polar orthorhombic (Pca21) HfO2 with N on 3.12% of the anion sites and compensating vacancies on 1.56% of the O sites, (001) film at +2% biaxial strain, Hf32O61N2 cell, single domain, axis 1 the long one and 3 along the polarization as counted from fluorite by GGA-PBEsol (remark: not checked against measurements) → elastic modulus C11 286 GPa, elastic modulus C22 367 GPa, elastic modulus C33 363 GPa, elastic modulus C23 114 GPa, elastic modulus C13 85 GPa, elastic modulus C12 92 GPa
polar orthorhombic (Pca21) HfO2 with Al on 12.5% of the cation sites and Nb on 12.5% of the cation sites, stress-free, one quasi-random Hf24Al4Nb4O64 cell, uniform polarization reversal with oxygen crossing the cation planes, through Pbcm by r2SCAN+rVV10 → V‡ per cation site 31.42 Å^3, calculated E_gap (at the transition state) 3.2 eV